Calculated properties

Mg2Zn3O5 (space group Cm), +1.5% uniaxial strain along [100] by LDA → energy relative to the unstrained structure 1.237 meV per atom, applied uniaxial stress (σ > 0 for tension) 2.471 GPa
In3Ga2Al3N8 (space group P3m1), +1.2% uniaxial strain along [11-20] by PBE → energy relative to the unstrained structure 1.184 meV per atom, applied uniaxial stress (σ > 0 for tension) 2.514 GPa
Li2AuP (space group P63/mmc), +2.4% biaxial strain in the (0001) plane, other dimensions held by MACE-MPA-0 (machine-learned potential) → energy relative to the unstrained structure 9.435 meV per atom, mean in-plane normal stress in the tension-positive convention 3.787 GPa
ordered Ge0.5Si2.5N4 (space group Pm), -0.75% biaxial strain in the (001) plane by PET-OMAD-S (machine-learned potential) → energy relative to the unstrained structure 1.602 meV per atom, mean in-plane normal stress in the tension-positive convention -3.199 GPa
Zr3Nb3C2N4 (space group P4mm), +1.5% biaxial strain in the (001) plane by PET-MAD-S 1.6 (machine-learned potential) → energy relative to the unstrained structure 8.402 meV per atom, mean in-plane normal stress in the tension-positive convention 7.491 GPa
Ga7P3Sb4 (space group R3m), +2% uniaxial strain along [0001], other dimensions held by PBEsol → energy relative to the unstrained structure 3.632 meV per atom, applied uniaxial stress (σ > 0 for tension) 2.469 GPa
Ag3As (space group Pmm2), -2% biaxial strain in the (001) plane by PET-MAD-S 1.6 (machine-learned potential) → energy relative to the unstrained structure 4.778 meV per atom, mean in-plane normal stress in the tension-positive convention -2.194 GPa
PtPdSe4 (space group P21/c), -2% biaxial strain in the (010) plane by PBEsol → energy relative to the unstrained structure 6.313 meV per atom, mean in-plane normal stress in the tension-positive convention -2.345 GPa
LaRhGe3 (space group I4mm), -1.2% biaxial strain in the (110) plane by MACE-MPA-0 (machine-learned potential) → energy relative to the unstrained structure 2.919 meV per atom, mean in-plane normal stress in the tension-positive convention -1.940 GPa
HfPtS4, sheet, +1% biaxial strain in its plane by RPBE → energy relative to the unstrained structure 1.663 meV per atom, average in-plane stress (tensile positive) 0.778 N/m
Sn2S3Se (space group P3m1), +1% biaxial strain in the (0001) plane by PET-OMat-S+D3(BJ) (machine-learned potential) → energy relative to the unstrained structure 1.777 meV per atom, mean in-plane normal stress in the tension-positive convention 1.174 GPa
ordered In0.75Al0.25Sb (space group Pm), -2% uniaxial strain along [100] by PBE → energy relative to the unstrained structure 2.199 meV per atom, applied uniaxial stress (σ > 0 for tension) -1.044 GPa